First-principles data

- fluorinated α-Al2O3(0001), with 15.3 F per nm², ligand transfer F* + TiCl4 → Cl* + TiFCl3, which hands Cl to a top Al atom (originally bonded to 3 O and 3 F; already with 1 Cl in place of as many F), 1.37 nm² cell: r2SCAN+rVV10 (remark: a surface atom is also pulled from its site; the product has a lower form) new chlorine–aluminum bond length in the product 2.08 Å